With PBEsol ΔSCF on r2SCAN+rVV10 geometries, we obtain for a surface N atom (bonded to 2 H and Si, and to Ga of the adsorbate; donating an H bond to N; level with the adsorbate-free surface's top heavy atom) beside intact adsorbed GaMe3 on Si3N4(0001) (β phase, NH2: 6.0 nm⁻², NH: 6.0 nm⁻²) (coverage = 0.67/nm2) (remark: its lab check passed, but had no case like this) a N 1s binding energy (referenced to the vacuum level of the adsorbate-free surface, calibrated to one measured line) of 402.51 eV and a N 1s chemical shift referenced to the substrate's own N 1s line of 1.96 eV.